DFT results

compound; space group; method; remark; energy of mixing ΔE_mix (reference states: CdZn5SSe5 and CdZn5STe5, both in space group Cm) [meV per atom]
Zn5CdSTe3Se2; Cm; LAK; doubtful: it includes the strain energy of another functional's geometry; 18.64